Formula, Space group, Case, Theory, Remark, Result
AgGa₁₅O₁₆F₁₆, "P2, No. 3", -, DFT-HSE06, -, calculated band gap Eg 3.1 eV
La₁₂Ta₃ReO₂₈, "Pm, No. 6", -, r²SCANh, the magnetic order is undecided, site magnetic moment (max.) 0.87 μB; net magnetization 0.04 T
NiZnAs, "P-43m, No. 215", -, DFT-r2SCAN, -, B0 120 GPa
K3Sc7Zr3S15, Cm, -, DFT-r2SCAN, -, net spin moment 0.0 μ_B/atom
HfZrNi₂, "Amm2, No. 38", -, DFT-r2SCAN, -, B0 155 GPa
Ba₂Sr₄Hf₃O₁₀S₂, "Cmce, No. 64", -, DD-r²SCANH with spin-orbit coupling, -, calculated band gap Eg 4.8 eV
Pr₂SeS₂, "Pnma, No. 62", -, HSE06+D3, -, formation energy ΔEcp relative to the most competing phases -10 meV per atom
Ca₇Cd₄Sb₄Te₅, "R-3m, No. 166", neutral Va_Te defect, r²SCAN+rVV10, -, change in net magnetic moment per vacancy 0.00 μB
Sb(N3)3, R-3, (11-26) surface, r²SCAN+rVV10, -, surface energy γ 0.2 J/m²
Nb₁₄O₁₇, "Cmmm, No. 65", -, DFT-r2SCAN, -, net spin moment 0.0 μ_B/atom
Nb₁₈N₁₉, "Pmm2, No. 25", -, DFT-r2SCAN, -, atomic volume 11 Å³/atom
LiV₃O₄, "Pm-3m, No. 221", -, "r²SCAN, for its lowest face", -, γs 1.26 J/m²; WF 2.17 eV